Computed values

## diamond-cubic germanium (Fd-3m, No. 227), In_Ge-V_Ge complex, at the measured lattice, charge -2, spin 1/2, about C2h symmetry, nucleus: Ge with 3 Ge at 2.45 to 2.50 Å and 1 In at 2.86 Å, with the most spin, mean of 4 alike
PBEsol on HSE06 geometries results
remark: probably depends on the cell's size; sensitive to the k-mesh; the isotropic part lacks core polarization
⁷³Ge Fermi contact hyperfine interaction: -39.8 MHz
anisotropic ⁷³Ge hyperfine coupling constant b (A∥ = a + 2b): -3.54 MHz

## zincblende SiGe, Fe_Si defect, an ordered alloy, charge -1, spin 5/2, about Td symmetry, nucleus: Ge with 3 Si at 2.39 Å and 1 Fe at 2.43 Å, 2.43 Å from the atom with the most spin, mean of 4 alike
r2SCAN on HSE06 geometries results
remark: the ground state is unsure; the isotropic part lacks core polarization
⁷³Ge Fermi contact hyperfine interaction: -5.77 MHz
anisotropic ⁷³Ge hyperfine coupling constant b (A∥ = a + 2b): -0.97 MHz

## alpha-quartz germanium dioxide (P3121, No. 152), H_i-H_i complex, charge +1, spin 1/2, about C1 symmetry, nucleus: Ge with 4 O at 1.73 to 1.74 Å, 3.3 Å from the atom with the most spin
DD-PBE0 on HSE06 geometries results
remark: this charge is never the stable one; the isotropic part lacks core polarization
⁷³Ge Fermi contact hyperfine interaction: -28.0 MHz
anisotropic ⁷³Ge hyperfine coupling constant b (A∥ = a + 2b): -1.21 MHz